First-principles data

## Mg2ScWO6 (C2/m)
PBEsol results
remark: doubtful: a missing or small moment may come from starting with too little spin, or none
near-Fermi-level density of states (DOS, window half-width ≈ 0.2 eV): 0.433 states/eV per atom